{"compound": "Tl4Zr3Te8", "space_group": "P4132", "method": "r2SCAN+rVV10", "formation enthalpy [eV atom⁻¹]": -0.74}
{"compound": "CuS₂Y", "space_group": "#156", "method": "r2SCAN", "formation enthalpy [eV atom⁻¹]": -1.60}